First-principles data

At the DFT-PBEsol level, Hf₈Co₄CuRh₃ [I4/mmm] (remark: doubtful: the cells may be in different spin or electronic states, so their differences needn't come from the stated change) shows a N(E) within ~0.4 eV of EF of 0.899 states/eV per atom.